Task: estimate the r²SCAN with semicore states result for an In atom (bonded to 6 O at 2.04 to 2.42 Å) in amorphous In-Ga oxide (In:Ga = 3:1) (defect-free, quenched sample 3) (remark: such values missed their lab check, which had only other elements; a learned potential made the glass).
Answer: quadrupole coupling C_Q of ¹¹⁵In -301 MHz

Task: estimate the PBEsol ΔSCF on r²SCAN+rVV10 geometries result for a C atom (bonded to 3 H and C) of intact adsorbed acetic acid on bare amorphous InGaZnO4 (coverage 0.86 per nm²) (remark: its lab check passed, but had no case like this; one small patch, and a learned potential made the glass; at best metastable, as a reacted form is lower).
Answer: core-level C 1s binding energy (from the vacuum level of the adsorbate-free surface, calibrated to one measured line) 290.99 eV

Task: estimate the PBEsol on r²SCAN geometries result for the coherent twin interface on the (112) plane in Ta (space group Im-3m) (after sliding sideways from the ideal structure, under 2% tensile biaxial strain in the plane) (remark: not checked against measurements).
Answer: fault energy 258 mJ/m²

Q: What does PBE0-D3(BJ)//ωB97X-D3(BJ) give for the gas-phase ion-pair formation e⁻ + FeMe → Fe⁺ + CH3⁻ + e⁻ (remark: not checked against measurements; a ground state's spin is unsure)?
A: The thermochemical threshold energy at 0 K is 9.66 eV.

Q: What does ωB97X-D3(BJ) give for gaseous InF(OH) (name: fluoro(hydroxo)indium)?
A: The harmonic wavenumber (mode 1 of 6 in ascending order) is 130 cm-1, the harmonic wavenumber (mode 2 of 6 in ascending order) is 277 cm-1, the harmonic wavenumber (mode 3 of 6 in ascending order) is 556 cm-1, the harmonic wavenumber (mode 4 of 6 in ascending order) is 575 cm-1, the harmonic wavenumber (mode 5 of 6 in ascending order) is 772 cm-1 and the harmonic wavenumber (mode 6 of 6 in ascending order) is 3879 cm-1.

Q: What does ωB97M-V//ωB97X-D3(BJ) give for the gas-phase dissociation MoFCl5 → MoFCl4 + Cl (remark: not checked against measurements; far from the other functionals)?
A: The bond dissociation energy at 0 K is 0.98 eV.

Q: What does B3LYP-D4/C-PCM give for the third intermediate in the aqueous cleavage of the Ge-Si bond of Ge(OH)2F-SiH3 (a cluster model of SiGe) by HF2⁻ (3 further explicit waters, etchant at 1 mol/L, associative path; at this point: with the bond broken and a new group on the center)?
A: The Ge-Si distance (bond to the leaving group) is 6.119 Å.

Task: estimate the rev-vdW-DF2 result for EtCOOH adsorbed on W(110), with half a layer of O in threefold hollows (2×1) (coverage 0.88 per nm², intact).
Answer: shortest bond from adsorbate O to surface W 2.19 Å